Al2Ni2Ge (P-3m1, No. 164) by MACE-MPA-0 (machine-learned potential) => lowest optical phonon at the zone centre (negative if imaginary) 124.9 cm⁻¹